LDA predicts that FeSi2 (space group Fm-3m) has a mean density of states in a window of roughly ±0.2 eV centred on E<sub>F</sub> of 0.840 states/eV per atom and an avg. Fermi velocity v<sub>F</sub> of 4.289 10⁵ m/s. r2SCAN predicts that La substituting for Sc in Sc4Ir7Ge6 (space group Im-3m) (1 in 8) has a mean density of states in a window of roughly ±0.4 eV centred on E<sub>F</sub> of 0.370 states/eV per atom. PBEsol predicts that the Ir<sub>2</sub>CoPt(110) surface (space group P4mm, tetragonal) (3.8 Å film) has a mean distance to the closest neighbouring atom of 2.481 Å, a distance between the top and bottom atomic planes of the slab of 1.925 Å and a min. internuclear distance of 2.430 Å. PBEsol predicts that Cr<sub>4</sub>InAlC<sub>2</sub> (space group P-6m2, hexagonal) has a B<sub>0</sub> of 190 GPa. HSE06+D3 predicts that a 2D sheet of ZnPS<sub>3</sub> (space group P-1, triclinic) (1 layer) has a mean distance to the closest neighbouring atom of 2.070 Å, a geometric thickness (center to center of the outermost atoms) of 4.130 Å, a lattice parameter a of 5.973 Å and a unit-cell parameter b of 6.113 Å. PET-MAD-S 1.6+D3(BJ) (machine-learned potential) gives Cs<sub>4</sub>Ga<sub>2</sub>H<sub>8</sub>ClF (space group I4/mmm, tetragonal) a highest zone-center phonon frequency of the computed cell of 1500 1/cm and an alloy formation enthalpy from the P4/mmm parent compounds Cs<sub>2</sub>GaH<sub>4</sub>F and Cs<sub>2</sub>GaH<sub>4</sub>Cl of -8.641 meV/atom. HSE03 gives the Ti<sub>5</sub>Te(100) surface (space group Cmmm, orthorhombic) (6.0 Å film) a workfunction of 3.81 eV. optPBE-vdW gives Au substituting for Co in Mn2Fe5Co (space group I4/mmm) (1 in 4) a mean density of states in a window of roughly ±0.4 eV centred on E<sub>F</sub> of 1.255 states/eV per atom, a spin polarisation in the vicinity of the Fermi level of 20.66 %, a total spin magnetic moment of the cell of 65.08 μB and a largest on-site spin moment of 2.584 μB.